Computed values

crystal & symmetry & system & functional & remark & result \\
\hline
wurtzite GaN & P63mc & Ni on Ga's site, charge -1, 2 unpaired electrons, no free-carrier scattering, averaged over directions & r2SCAN + T-matrix and Boltzmann transport & this method missed its lab check on dopants that give free carriers; the defect's scattering is probably a little low; leaves out scattering by the defect's spin or reorientation & number density of defects degrading the 300 K lattice thermal conductivity by 10% 9.6e+18 cm⁻³; number density of defects degrading the 300 K lattice thermal conductivity by 50% 1.3e+20 cm⁻³ \\
HfO$_{2}$(001) (monoclinic, clean surface) & - & C atom (in C10H30N5Ta; bonded to 3 H and N; one of 10 alike) of reacted Ta(NMe2)5 (split into C8H24N4Ta (on Hf and O) and C2H6N (on Hf)), at a coverage of 0.95/nm² & r2SCAN on r2SCAN+rVV10 geometries & the surface is metastable, as it has a lower form; includes a rearrangement of the slab; other products may be lower & atoms-in-molecules (AIM) charge on C in the ground state 0.41 e; final-state partial charge on C from Bader analysis, including the charge of the core hole -0.78 e; increase in the adsorbate's Bader electron population with the core hole (an overestimate of the charge transfer) 0.11; difference between the highest and lowest initial-state C 1s shifts of like atoms 1.25 eV \\
wurtzite CdS & P6$_{3}$mc & Pt$_{\mathrm{i}}$ defect & r2SCAN+rVV10 & the spin is unsure; a lower state may be missing & number of unpaired electrons in the +2 charge state 0.0; number of unpaired electrons in the +1 charge state 1; number of unpaired electrons in the 0 charge state 0.0; on-site magnetic moment of Pt in the +1 charge state, integrated over the PAW sphere 0.42 μ_B \\
a 5-layer stack of WS2 in AbA BaB AcA CaC AcA stacking & - & sites lettered from the bottom, anions in capitals & rev-vdW-DF2 & not checked against measurements; this method probably binds layers somewhat too strongly & interlayer binding energy per interface 22.79 meV Å⁻² \\